vdW-DF2 predicts that antifluorite diberyllium boride has an elastic constant C$_{33}$ of 259 GPa, an elastic constant C$_{44}$ of 140 GPa and an elastic constant C$_{66}$ of 140 GPa.